DFT results

α-cristobalite SiO2(101) with 2.4 OSiMe3 and 2.4 OH per nm², O atom (in a molecule with no bond to the surface; bonded to C; accepting an H bond from O) of intact adsorbed CF3COOH, coverage 0.61 per nm² / r2SCAN+rVV10 (remark: one of several forms of this termination; at best metastable, as a reacted form is lower) / O–C bond length 1.21 Å / acceptor···H separation in the H bond accepted from O–H 1.80 Å / vertical distance above the highest heavy atom of the adsorbate-free surface -1.7 Å